Computed values

According to r²SCAN on r²SCAN+rVV10 geometries, an S atom (in C2H5S; bonded to C, and to Si of the surface) of reacted EtSH (split into C2H5S (on Si) and H (on Si)) on bare (100)-oriented silicon surface with asymmetric dimers in a primitive (2×2) pattern (coverage 0.85 per nm²) (remark: other products may be lower) has a Bader charge of S (ground state) of -0.70 e, a Bader charge of S (with the core hole, counting its charge) of -0.42 e and an adsorbate's gain of Bader electrons with the core hole (which overstates the charge transfer) of 0.33.

At the r2SCAN level, S on W's site at the top of the slip by 1/2[1-11] on (110) in W (Im-3m, cubic) shows a Bader charge of S (on the site nearest the fault plane) of -1.10 e, a distance from S to its nearest atom (on the site nearest the fault plane) of 2.382 Å, a Bader charge of S (far from the fault) of -0.98 e, a distance from S to its nearest atom (far from the fault) of 2.481 Å and a relaxation volume (far from the fault) of -1.3 Å³.

According to r2SCAN, the hydrogen interstitial in molybdenite (MoS2) (P63/mmc, hexagonal) (2H polytype, at the measured lattice, charge -1, atom: S with 3 Mo at 2.39 to 2.41 Å, 4.5 Å from the defect) has a Bader charge of S (ground state) of -0.65 e and a change in the Bader charge of S (from the perfect crystal) of -0.03 e.

According to r²SCAN on r²SCAN+rVV10 geometries, an S atom (bonded to H and C, and to Si of the surface) of intact adsorbed EtSH on dried a-SiO2 with strained, exposed Si atoms and 1.4 free OH groups per nm² (coverage 0.69 per nm²) (remark: one small patch, and a learned potential made the glass; the surface is metastable, as it has a lower form; at best metastable, as a reacted form is lower) has a Bader charge of S (ground state) of -0.10 e, a Bader charge of S (with the core hole, counting its charge) of -0.11 e and an adsorbate's gain of Bader electrons with the core hole (which overstates the charge transfer) of 0.18.

According to r²SCAN on r²SCAN+rVV10 geometries, an S atom (bonded to 3 Rh of the surface) of reacted COS (split into CO (on Rh) and S (on Rh)) on bare (111)-oriented rhodium surface (coverage 1.01 per nm²) (remark: other products may be lower) has a Bader charge of S (ground state) of -0.23 e, a Bader charge of S (with the core hole, counting its charge) of -0.32 e and an adsorbate's gain of Bader electrons with the core hole (which overstates the charge transfer) of 1.09.

At the r2SCAN level, cleavage through a sheet of S on Ru sites in the (0001) plane of Ru (P63/mmc, hexagonal) (3.95 S per nm² or 1 per 4 primitive cells of the plane, neutral cell, cut between atomic planes 2.13 Å apart, with S in the crystal before cleaving) shows a Bader charge of S of -0.47 e, a shortest S-Ru distance of 2.242 Å and an expansion normal to the sheet of 0.00 Å.

At the r²SCAN on r²SCAN+rVV10 geometries level, an S atom (bonded to 2 H, and to Si of the surface) of intact adsorbed H2S on bare β-Si3N4(0001) (coverage 0.67 per nm²) (remark: the surface is metastable, as it has a lower form; at best metastable, as a reacted form is lower) shows a Bader charge of S (ground state) of 0.01 e, a Bader charge of S (with the core hole, counting its charge) of -0.11 e and an adsorbate's gain of Bader electrons with the core hole (which overstates the charge transfer) of 0.33.

At the r²SCAN on r²SCAN+rVV10 geometries level, an S atom (in C4H9S; bonded to C, and to 3 Mo of the surface) of reacted BuSH (split into C4H9S (on Mo) and H (on Mo)) on Mo(110), with half a layer of O in threefold hollows (2×1) (coverage 0.89 per nm²) (remark: other products may be lower) shows a Bader charge of S (ground state) of -0.51 e, a Bader charge of S (with the core hole, counting its charge) of -0.43 e and an adsorbate's gain of Bader electrons with the core hole (which overstates the charge transfer) of 0.78.

At the r2SCAN level, a sulfur-on-oxygen substitution next to an oxygen vacancy in baddeleyite-type HfO2 (charge 0, on the O site with 3 Hf at 2.04 to 2.14 Å, atom: S with 5 Hf at 2.36 to 3.21 Å and 7 O at 2.68 to 2.96 Å, part of the defect) shows a Bader charge of S (ground state) of -1.18 e.

According to r²SCAN on r²SCAN+rVV10 geometries, an S atom (bonded to 3 Ir of the surface) of adsorbed atomic S on Ir(111)-(2×2) with 0.25 ML of O in fcc sites (coverage 0.98 per nm²) has a Bader charge of S (ground state) of -0.15 e, a Bader charge of S (with the core hole, counting its charge) of -0.25 e and an adsorbate's gain of Bader electrons with the core hole (which overstates the charge transfer) of 1.10.

According to r2SCAN, a sulfur-on-nitrogen substitution next to the fluorine interstitial in hexagonal GaN (charge 0, atom: S with 4 Ga at 2.17 to 2.33 Å and 1 F at 2.34 Å, part of the defect) has a Bader charge of S (ground state) of -0.97 e.

According to r2SCAN, S on O's site next to interstitial Zn in wurtzite ZnO (P63mc) (charge +2, atom: S with 5 Zn at 2.28 to 2.40 Å, part of the defect) has a Bader charge of S (ground state) of -0.95 e.

At the r²SCAN on r²SCAN+rVV10 geometries level, an S atom (in CH3O3S; bonded to 3 O and C) of the adsorbed product of the step OH* + MeSO3H → O3SMe* + H2O on hydroxylated m-ZrO2(-111) at a bridging OH coverage of 4.5 nm⁻² (coverage 0.75 per nm²) (remark: the product may have lower forms) shows a Bader charge of S (ground state) of 3.21 e, a Bader charge of S (with the core hole, counting its charge) of 2.34 e and an adsorbate's gain of Bader electrons with the core hole (which overstates the charge transfer) of 0.17.

At the r²SCAN on r²SCAN+rVV10 geometries level, an S atom (in a molecule with no bond to the surface; bonded to H and C) of intact adsorbed PhSH on a-Al2O3 (7.2 OH/nm²) (coverage 0.90 per nm²) (remark: one small patch, and a learned potential made the glass; the surface is metastable, as it has a lower form) shows a Bader charge of S (ground state) of 0.04 e, a Bader charge of S (with the core hole, counting its charge) of -0.07 e and an adsorbate's gain of Bader electrons with the core hole (which overstates the charge transfer) of 0.11.

According to r²SCAN on r²SCAN+rVV10 geometries, an S atom (in CH3O3S, which has no bond to the surface; bonded to 3 O and C; accepting an H bond from O) of reacted MeSO3H (split into CH3O3S (with no bond to the surface) and H (on O)) on TiN(111) with a complete O monolayer at the would-be N positions and 1/3 ML of H bound to O (coverage 1.08 per nm²) (remark: an idealized termination; other products may be lower; the hole is probably overscreened in this small cell) has a Bader charge of S (with the core hole, counting its charge) of 2.37 e and an adsorbate's gain of Bader electrons with the core hole (which overstates the charge transfer) of 0.25.

At the r2SCAN level, S_i migration in CuAl2 (I4/mcm, tetragonal) (at the highest saddle for diffusion along [001], S next to 5 Al and 4 Cu) shows a Bader charge of S of -1.82 e and a Bader volume of S of 21.8 Å³.